Calculated properties

According to HSE06 ΔSCF on r2SCAN+rVV10 geometries, a C atom (in a molecule with no bond to the surface; bonded to 2 H, N and C) of intact adsorbed BuNH2 on α-cristobalite SiO2(101) with 2.4 OSiMe3 and 2.4 OH per nm² (coverage 0.61 per nm²) (remark: not checked against measurements; one of several forms of this termination) has a core-level C 1s binding-energy shift (relative to C bonded to 2 H, N and C in gaseous BuNH2) of -0.74 eV. At the PBEsol ΔSCF on r2SCAN+rVV10 geometries level, a C atom (bonded to 3 H and N; C-N 1.44 Å; one of 6 alike) of intact adsorbed Zr(NMe2)4 on F-terminated Si(100)-(2×1) (one F per dimer atom) (areal coverage of 0.85 per square nanometer) (remark: not checked against measurements; at best metastable, as a reacted form is lower) shows a C 1s CLS relative to gas-phase Zr(NMe2)4 reference (C bonded to 3 H and N, mean over 8 atoms) of 0.62 eV. At the r2SCAN ΔSCF on r2SCAN+rVV10 geometries level, a C atom (in C2H3O2; bonded to 3 H and C) of reacted acetic acid (split into C2H3O2 (on Si) and H (on N)) on amorphous Si3N4 with 4.3 F and 4.3 NH per nm² (coverage 0.86 per nm²) (remark: not checked against measurements; one small patch, and a learned potential made the glass; the surface is metastable, as it has a lower form; other products may be lower) shows a ΔEB(C 1s) relative to C coordinated by 3 H and one C in AcOH gas of -0.91 eV, a C 1s BE shift due to initial-state effects (ref. C bound to 3 H and C in AcOH vapour) of 0.14 eV and a final-state contribution to the C 1s core-level shift relative to C bonded to 3 H and C in gas-phase AcOH of -1.05 eV. At the r2SCAN ΔSCF on r2SCAN+rVV10 geometries level, a C atom (bonded to H, C and S; one of 2 alike) of intact adsorbed thiophene on pristine (-111) facet of m-HfO2 (areal coverage of 0.76 per square nanometer) (remark: not checked against measurements) shows a core-level C 1s binding-energy shift (relative to C bonded to H, C and S in gaseous thiophene) of -0.35 eV, an initial-state part of the C 1s shift (relative to C bonded to H, C and S in gaseous thiophene) of 0.99 eV and a final-state (screening) part of the C 1s shift (relative to C bonded to H, C and S in gaseous thiophene) of -1.34 eV. According to r2SCAN ΔSCF on r2SCAN+rVV10 geometries, a C atom (bonded to 2 H, C and Al; one of 3 alike) of intact adsorbed AlEt3 on bare Ge(100), with buckled dimers (p(2×2)) (coverage 0.78 per nm²) (remark: not checked against measurements; at best metastable, as a reacted form is lower) has a XPS chemical shift of C 1s with respect to C bound to 2 H, C and Al in gaseous triethylaluminium of -1.67 eV, a C 1s initial-state shift vs. C bonded to 2 H, C and Al in gas-phase AlEt3 of 0.05 eV and a ΔEFS, final-state C 1s shift relative to C with 2 H, C and Al neighbours in free triethylaluminium of -1.72 eV. At the PBEsol ΔSCF on HSE06 geometries level, a C atom (bonded to 1 H at 1.11 Å and 3 Si at 1.88 to 1.91 Å; bonded to the added H; 0.6 Å into the 4H-SiC from the interface at the Si face (0001) of 4H-SiC) at Al on Si's site with added H (charge 0; 1.5 Å into the 4H-SiC from the interface at the Si face (0001) of 4H-SiC) in a stack of nitrided SiO2 on the polar faces of 4H-SiC (remark: atoms' shifts narrowly missed their lab check; one small model of the interface) shows a C 1s binding energy shift with respect to the average in the interior of defect-free 4H-SiC of 0.62 eV, a ΔE_init(C 1s) relative to the mean binding energy inside defect-free 4H-SiC of 0.34 eV and a core-hole relaxation contribution to the C 1s chemical shift vs. the defect-free 4H-SiC interior average of 0.28 eV. At the RPBE ΔSCF on r2SCAN+rVV10 geometries level, a C atom (bonded to O and 2 C; one of 2 alike) of intact adsorbed acetylacetone (enol) on clean Cu(111) (areal coverage of 1.14 per square nanometer) (remark: not checked against measurements) shows a core-level C 1s binding-energy shift (relative to C bonded to O and 2 C in gaseous Hacac, C-O 1.25 Å, C-C 1.43 to 1.50 Å, after adding the adsorbate-free surface's work function) of -2.33 eV. At the PBEsol ΔSCF on r2SCAN+rVV10 geometries level, a C atom (bonded to 2 F and C; C-F 1.30 Å, C-C 1.34 Å) of intact adsorbed hexafluorobutadiene on a-Al2O3 with F coverage of 7.2 nm⁻² (areal coverage of 0.90 per square nanometer) (remark: not checked against measurements; one small patch, and a learned potential made the glass; the surface is metastable, as it has a lower form) shows a ΔEB(C 1s) relative to C coordinated by 2 F and one C in C4F6 gas of 0.27 eV.